* Hf2Zr2S5Se3 in Pm: rev-vdW-DF2 mean electron effective mass 0.42 electron masses
* CdBH5 in C2/c, cell parameters taken from ZnBH5: DFT-PBEsol mean electron effective mass 0.58 electron masses
* Y6WO12 in R-3: DFT-r2SCAN (remark: doubtful) mean electron effective mass 6.12 electron masses
* AgNaIn2Se4 in I-42m: SCAN mean electron effective mass 0.13 electron masses
* ScGe2BiTe5 in P3m1: DFT-HSE06 mean electron effective mass 0.25 electron masses
* K3Rb3H4Br2 in C2: BLYP+D3 mean electron effective mass 0.64 electron masses
* BaCaPCl in R3m: DFT-PBEsol mean electron effective mass 0.48 electron masses
* Zr3Si5C8 in P3m1: DFT (LDA) mean electron effective mass 0.82 electron masses
* C4H8N2O2Se in P-1, +1.5% uniaxial strain along [010]: r²SCAN+D3(BJ) (remark: doubtful) mean electron effective mass 3.80 electron masses
* MgHgZnTe3 in Imm2: DFT-r2SCAN mean electron effective mass 0.10 electron masses
* Tl4AsP3S8Se8 in C2: DFT-PBEsol (remark: doubtful) mean electron effective mass 0.17 electron masses
* Y2O2Te in I4/mmm, -1% isotropic strain within the (110) plane: DFT-HSE06 (remark: doubtful) mean electron effective mass 1.41 electron masses
* ZrTiGe2O8 in I-4, +2.4% isotropic strain within the (001) plane: optB86b-vdW (remark: doubtful) mean electron effective mass 7.49 electron masses
* Mg3ZnTi2Si2O12 in P1: DFT-PBEsol (remark: doubtful) mean electron effective mass 3.52 electron masses
* C16H11ClO in P1: rVV10 (remark: doubtful) mean electron effective mass 6.22 electron masses
* C10H12As2O4 in P-1: r²SCAN+D3(BJ) mean electron effective mass 1.72 electron masses
* K2TlPO4 in Imm2, -1.5% isotropic strain within the (001) plane: HLE17 (remark: doubtful) mean electron effective mass 1.23 electron masses
* C3H8ClNO4 in P21/c, at 3 GPa: DFT (LDA) mean electron effective mass 1.37 electron masses
* C4H20Cl6Ir2O6 in P-1, +1.6% isotropic strain within the (001) plane: r²SCAN+D3(BJ) (remark: doubtful) mean electron effective mass 4.05 electron masses
* BaCaBiBr in R-3m, -4.5% uniaxial strain along [1-100]: TASK (remark: doubtful) mean electron effective mass 0.86 electron masses
* SiGe7 in P-4m2, at a pressure of 6 GPa: DFT (LDA) (remark: doubtful: the gap is so narrow that the bands may be inverted) mean electron effective mass 0.25 electron masses
* C5FeO5 in C2/c: rVV10 mean electron effective mass 4.64 electron masses
* SrB2PtO6 in R-3, -3.6% biaxial (0001) strain at constant perpendicular cell length: DFT-PBEsol mean electron effective mass 2.15 electron masses
* alpha-cristobalite SiO2, [001], [110] shear strain component = +4.5%: DFT-PBEsol mean electron effective mass 0.54 electron masses [experiment: SiO2 (amorphous): electron mass 0.5 m_e (film, tunnelling effective mass, thermally grown thin oxide, Fowler-Nordheim tunnelling)]
* PbBr2 in R-3m: MS1 mean electron effective mass 0.46 electron masses
* Cd2HgS2Se in Imm2: DFT-PBEsol (remark: doubtful: the gap is so narrow that the bands may be inverted) mean electron effective mass 0.03 electron masses
* BN in P-6m2, +3% uniaxial strain along [1-100]: GFN1-xTB (tight binding) (remark: doubtful) mean electron effective mass 1.31 electron masses
* SiN2 in Pa-3, +2.4% isotropic strain within the (001) plane: GFN1-xTB (tight binding) (remark: doubtful) mean electron effective mass 1.91 electron masses
* HfZr3Se8 in P-4m2: DFT-r2SCAN mean electron effective mass 0.56 electron masses
* ilmenite-type ZnTiO3 in R-3, under uniaxial strain of +1% in the [0001] direction: DFT (LDA) mean electron effective mass 2.84 electron masses
* Zn4HgSeTe4 in P1, +0.8% isotropic strain within the (001) plane: DFT-r2SCAN mean electron effective mass 0.09 electron masses
* Cd4OS3 in Pmn21, under uniaxial strain of -1.5% in the [100] direction: DFT-PBEsol mean electron effective mass 0.09 electron masses